First-principles data

According to r2SCAN, Cr3Pd12Ag [P4/mmm] has a V<sub>zz</sub> at the Ag nucleus of 1.02 ×10²¹ V/m² and an Ag-site field-gradient asymmetry parameter of 0.00.
At the r2SCAN level, tetragonal MgIr<sub>2</sub>Al [#123] shows a C<sub>11</sub> of 377 GPa, a C<sub>12</sub> of 111 GPa, a C<sub>13</sub> of 133 GPa, a C<sub>33</sub> of 355 GPa, a C<sub>44</sub> of 129 GPa and a C<sub>66</sub> of 109 GPa.